| formula | symmetry | system | theory | remark | result |
|---|---|---|---|---|---|
| monoclinic Ge2IrNi7Si6 | #6 | +3% (001) biaxial strain | MACE-MPA-0 (machine-learned potential) | - | atomic volume 13 Å3/atom |
| cubic LaNi2 | #227 | lattice fixed to that of ZrNi2 | DFT-PBEsol | - | net spin moment 0.0 μ_B/atom |
| tetragonal BaO2SV | #123 | - | RPBE | doubtful | E_form -2.0 eV per atom |
| hexagonal MoN | #187 | lattice fixed to that of NbN | WC | - | electronic density of states near the Fermi level (within about 0.2 eV) 0.619 states/eV per atom; mean magnitude of the group velocity on the Fermi surface 5.589 10⁵ m/s |
| orthorhombic ZnGeN2 | Pna21 | -1% biaxial strain in the (100) plane | DFT-PBE | - | total energy per atom referenced to zero strain 2.849 meV/atom; avg. in-plane stress (+ = tension) -3.497 GPa |
| tetragonal ClOY | #129 | (110)-plane biaxial strain: +4.5%, cell clamped out of plane | DFT-PBE | without LO-TO splitting | highest Γ-point phonon frequency 494 cm-1 |
| In4TeSeS2 | P3m1 | - | SevenNet-l3i5+D3(BJ) (machine-learned potential) | - | elastic modulus C44 6.41 GPa |
| trigonal C2SiTa | #156 | uniaxial [0001] strain of +1.5% | PET-OMAD-S (machine-learned potential) | - | atomic volume 12 Å3/atom |